Calculated properties

With transition-state theory on RPBE with r2SCAN+rVV10's prefactor, we obtain for a single Ti adatom on Cu(111) under 3% of biaxial tension (remark: not checked against measurements; only a scale, as the barrier is under 3 kT) a site-to-site jump frequency per path along the easiest direction at 25 °C of 1.2e+12 s⁻¹, a site-to-site jump frequency per path along the easiest direction at 100 °C of 1.3e+12 s⁻¹, a site-to-site jump frequency per path along the easiest direction at 250 °C of 1.5e+12 s⁻¹ and a site-to-site jump frequency per path along the easiest direction at 400 °C of 1.6e+12 s⁻¹.